Ho2O3 (P-3m1, No. 164) by HSE06 (remark: 4f levels left out) → calculated band gap 5.83 eV; vs measured: Ho2O3 (Ia-3): band gap 5.3 eV
K2MgSnS4 (I-4, No. 82) by HSE06 → calculated band gap 3.65 eV